Simulation summary

According to r²SCAN, B6HfTa2 (P6/mmm) has an Im ε_inter at ħω = 0.5 eV of 66, an Im ε_inter at ħω = 0.75 eV of 37, an Im ε_inter at ħω = 1 eV of 26, an Im ε_inter at ħω = 1.25 eV of 20, an Im ε_inter at ħω = 1.5 eV of 18 and an Im ε_inter at ħω = 2 eV of 14.
At the r²SCAN level, Mg (R-3m) shows an Im ε_inter at ħω = 3 eV of 1.8 and an Im ε_inter at ħω = 5 eV of 0.33.
According to r²SCAN, TiNi12Ge3 (P4/mmm) has an Im ε_inter at ħω = 3 eV of 13 and an Im ε_inter at ħω = 5 eV of 8.8.
At the r²SCAN level, La2B3Cl (P-6m2) shows an Im ε_inter at ħω = 0.5 eV of 20, an Im ε_inter at ħω = 0.75 eV of 22, an Im ε_inter at ħω = 1 eV of 22, an Im ε_inter at ħω = 1.25 eV of 15, an Im ε_inter at ħω = 1.5 eV of 11 and an Im ε_inter at ħω = 2 eV of 14.
According to r²SCAN, Pd4AuZn5 (P4/mmm) has an Im ε_inter at ħω = 3 eV of 7.1 and an Im ε_inter at ħω = 5 eV of 5.9.
According to r²SCAN, Cu2Pt5Sn (Pbam) has an Im ε_inter at ħω = 0.5 eV of 103, an Im ε_inter at ħω = 0.75 eV of 72, an Im ε_inter at ħω = 1 eV of 56, an Im ε_inter at ħω = 1.25 eV of 46, an Im ε_inter at ħω = 1.5 eV of 35 and an Im ε_inter at ħω = 2 eV of 21.
According to r²SCAN, BaPdPtSn2 (I-4m2) has an Im ε_inter at ħω = 3 eV of 8.1 and an Im ε_inter at ħω = 5 eV of 7.1.
At the r²SCAN level, Pd2PtRh2 (Cmcm) shows an Im ε_inter at ħω = 3 eV of 12 and an Im ε_inter at ħω = 5 eV of 4.1.
According to r²SCAN, AsLa5Sn3 (P6_3/mcm) has an Im ε_inter at ħω = 0.5 eV of 25, an Im ε_inter at ħω = 0.75 eV of 28, an Im ε_inter at ħω = 1 eV of 27, an Im ε_inter at ħω = 1.25 eV of 16, an Im ε_inter at ħω = 1.5 eV of 14 and an Im ε_inter at ħω = 2 eV of 16.
At the r²SCAN level, hcp Os shows an Im ε_inter at ħω = 3 eV of 55 and an Im ε_inter at ħω = 5 eV of 17.
According to r²SCAN, Al3CuPt4Sr2 (P-4m2) has an Im ε_inter at ħω = 0.5 eV of 72, an Im ε_inter at ħω = 0.75 eV of 53, an Im ε_inter at ħω = 1 eV of 38, an Im ε_inter at ħω = 1.25 eV of 25, an Im ε_inter at ħω = 1.5 eV of 19 and an Im ε_inter at ħω = 2 eV of 14.
According to r²SCAN, Ag6Zn6Sn (Immm) has an Im ε_inter at ħω = 0.5 eV of 93, an Im ε_inter at ħω = 0.75 eV of 86, an Im ε_inter at ħω = 1 eV of 60, an Im ε_inter at ħω = 1.25 eV of 49, an Im ε_inter at ħω = 1.5 eV of 52 and an Im ε_inter at ħω = 2 eV of 28.
At the r²SCAN level, O4RhTa (Cmmm) shows an Im ε_inter at ħω = 0.5 eV of 0.03, an Im ε_inter at ħω = 0.75 eV of 0.04, an Im ε_inter at ħω = 1 eV of 0.17, an Im ε_inter at ħω = 1.25 eV of 0.49, an Im ε_inter at ħω = 1.5 eV of 1.6 and an Im ε_inter at ħω = 2 eV of 2.5.
According to r2SCAN+rVV10, La3SbPO (P21/m) has an Im ε_inter at ħω = 0.5 eV of 11, an Im ε_inter at ħω = 0.75 eV of 6.3, an Im ε_inter at ħω = 1 eV of 5.6, an Im ε_inter at ħω = 1.25 eV of 4.0, an Im ε_inter at ħω = 1.5 eV of 3.8 and an Im ε_inter at ħω = 2 eV of 5.5.
At the r²SCAN level, Ba2Ca3Al5Si5 (P-6m2) shows an Im ε_inter at ħω = 0.5 eV of 19, an Im ε_inter at ħω = 0.75 eV of 11, an Im ε_inter at ħω = 1 eV of 14, an Im ε_inter at ħω = 1.25 eV of 12, an Im ε_inter at ħω = 1.5 eV of 11 and an Im ε_inter at ħω = 2 eV of 7.4.
According to r²SCAN, La2Ni4PdSi3 (P-4m2) has an Im ε_inter at ħω = 0.5 eV of 71, an Im ε_inter at ħω = 0.75 eV of 39, an Im ε_inter at ħω = 1 eV of 22, an Im ε_inter at ħω = 1.25 eV of 19, an Im ε_inter at ħω = 1.5 eV of 19 and an Im ε_inter at ħω = 2 eV of 17.